At the MACE-MPA-0 (machine-learned potential) level, AlSc2N3 (P-3m1) shows a G_VRH of 142.6 GPa, an aggregate Young's modulus Y (VRH) of 350.1 GPa, a single-crystal elastic constant C11 of 421.9 GPa, a single-crystal elastic constant C12 of 131.4 GPa, a single-crystal elastic constant C13 of 86.75 GPa and a single-crystal elastic constant C33 of 471.2 GPa.
According to PET-OMat-S (machine-learned potential), NbTa2Si6 (C222) has a G_VRH of 129.0 GPa and an aggregate Young's modulus Y (VRH) of 311.9 GPa.
According to PET-OMAD-S (machine-learned potential), Ga2Zn2Ca (P4/nmm) has a G_VRH of 30.88 GPa, an aggregate Young's modulus Y (VRH) of 79.07 GPa, a single-crystal elastic constant C11 of 91.27 GPa, a single-crystal elastic constant C12 of 31.73 GPa, a single-crystal elastic constant C13 of 50.20 GPa and a single-crystal elastic constant C33 of 98.38 GPa.
According to MACE-MPA-0 (machine-learned potential), HgZnSTe (P4/mmm) has a G_VRH of 21.57 GPa, an aggregate Young's modulus Y (VRH) of 57.26 GPa, a single-crystal elastic constant C11 of 73.04 GPa, a single-crystal elastic constant C12 of 37.03 GPa, a single-crystal elastic constant C13 of 44.00 GPa and a single-crystal elastic constant C33 of 117.3 GPa.
According to rigid-ion Morse (force field), Zn3Mg4O7 (Cm) has a G_VRH of 105.8 GPa, an aggregate Young's modulus Y (VRH) of 264.6 GPa, a Voigt-Reuss-Hill Poisson ratio ν_VRH of 0.251, a polycrystalline P-wave velocity of 7.852 km/s, a vt (polycrystal) of 4.528 km/s and a Debye temperature derived from elastic moduli of 711.2 K.
According to PET-MAD-S 1.6 (machine-learned potential), Sn2In2AuSb (R3m) has a G_VRH of 13.87 GPa, an aggregate Young's modulus Y (VRH) of 38.18 GPa, a single-crystal elastic constant C11 of 64.57 GPa, a single-crystal elastic constant C12 of 39.38 GPa, a single-crystal elastic constant C13 of 43.68 GPa and a single-crystal elastic constant C33 of 88.67 GPa.
According to Stillinger-Weber (force field), Cd5S2SeTe2 (I-4m2) has a G_VRH of 26.93 GPa, an aggregate Young's modulus Y (VRH) of 68.45 GPa, a single-crystal elastic constant C11 of 82.28 GPa, a single-crystal elastic constant C12 of 27.17 GPa, a single-crystal elastic constant C13 of 36.84 GPa and a single-crystal elastic constant C33 of 82.34 GPa.
According to PET-OMAD-S (machine-learned potential), LaTaO4 (C2/c) (on the lattice of YTaO4) has a G_VRH of 50.37 GPa, an aggregate Young's modulus Y (VRH) of 137.9 GPa, a Voigt-Reuss-Hill Poisson ratio ν_VRH of 0.369, a polycrystalline P-wave velocity of 5.246 km/s, a vt (polycrystal) of 2.393 km/s and a Debye temperature derived from elastic moduli of 350.0 K.
According to MACE-MPA-0 (machine-learned potential), CuPt-ordered In0.5Ga0.5Sb has a G_VRH of 20.96 GPa, an aggregate Young's modulus Y (VRH) of 54.37 GPa, a relative total energy (P3m1 phase taken as zero) of 4.22 meV per atom, a Voigt-Reuss-Hill Poisson ratio ν_VRH of 0.297, a calculated Vickers hardness (empirical relation) of 3.165 GPa and a polycrystalline P-wave velocity of 3.669 km/s.
At the EAM (force field) level, Ni9PtFe2 (P4/mmm) shows a G_VRH of 70.68 GPa, an aggregate Young's modulus Y (VRH) of 187.0 GPa, a single-crystal elastic constant C11 of 228.0 GPa, a single-crystal elastic constant C12 of 150.0 GPa, a single-crystal elastic constant C13 of 154.3 GPa and a single-crystal elastic constant C33 of 211.3 GPa.
At the MACE-MPA-0 (machine-learned potential) level, AgNa3O (Pm-3m) shows a G_VRH of 18.54 GPa, an aggregate Young's modulus Y (VRH) of 46.54 GPa, a single-crystal elastic constant C11 of 56.90 GPa, a single-crystal elastic constant C12 of 19.06 GPa, a single-crystal elastic constant C44 of 18.29 GPa and a Voigt-Reuss-Hill Poisson ratio ν_VRH of 0.255.
According to PBEsol, ordered GeTe0.25Se0.75 (R3m) has a G_VRH of 32.09 GPa, an aggregate Young's modulus Y (VRH) of 78.63 GPa, a single-crystal elastic constant C11 of 109.6 GPa, a single-crystal elastic constant C12 of 25.65 GPa, a single-crystal elastic constant C13 of 30.13 GPa and a single-crystal elastic constant C33 of 56.51 GPa.